Task: estimate the mBJ result for orthorhombic silver gold aluminum oxide AgAu3Al4O8 (#44).
Answer: computed band gap 1.18 eV

Task: estimate the HSE06 result for monoclinic Cu2 Ge1 S2 Te2 Zn1 (#5) (-1.2% equibiaxial strain in (001)).
Answer: computed band gap 1.10 eV